DFT results

r2SCAN gives Y4PAsBiSb [P2/m] a lowest optical phonon frequency at Γ (imaginary shown as negative) of 73.23 cm^-1.

PBEsol predicts that Mg6S5Se [C2/m] has a lowest optical phonon frequency at Γ (imaginary shown as negative) of 127.7 cm^-1.